amorphous Al2O3 with 7.2 F per nm², ligand transfer F* + AlCl2(CH3) → Cl* + AlFCl(CH3), which hands Cl to a top Al atom (originally bonded to 2 O and 2 F), 1.11 nm² cell by transition-state theory on ωB97M-V//r2SCAN+rVV10 (remark: r2SCAN+rVV10 missed its lab check on barriers; a higher saddle may lie on the way; one patch of a glass that a learned potential made; the products lie above the transition state; the surface is metastable, as it has a lower form) => log10 k_ads→TS (s⁻¹) at 150 °C, adsorbed state as reactant 5.1, log10 k_ads→TS (s⁻¹) at 250 °C, adsorbed state as reactant 6.5, log10 k_ads→TS (s⁻¹) at 350 °C, adsorbed state as reactant 7.5